{"formula": "(0001) face of wurtzite-structure ZnO after hydroxylation, carrying 5.6 OH bridges per nm²", "case": "surface Zn atom (bonded to 3 O, and to N of the adsorbate; 1.1 Å below the adsorbate-free surface's top heavy atom) beside the adsorbed product of the step O-Sn(NMe2)3* + H2O → O-Sn(NMe2)2(OH)* + HNMe2 (earlier: Sn(NMe2)4 binds at O-H and loses NMe2 as HNMe2), coverage 0.92 per nm²", "xc": "PBEsol ΔSCF on r2SCAN+rVV10 geometries", "remark": "its lab check passed, but had no case like this; the slab has an unscreened polarization field; the slab's own field lowers the top's lines by roughly 0.2 eV against the substrate's; the product may have lower forms", "Zn 2p3/2 binding energy shift relative to the substrate peak [eV]": 0.21}